Q: What does optB88-vdW give for C3Nb2Si2Ta3 [Imm2] (remark: doubtful: the cell and its end members may not have kept one structure)?
A: The mixing enthalpy with respect to Immm Ta3Nb2C5 and Immm Ta3Nb2Si5 is 299.7 meV atom⁻¹.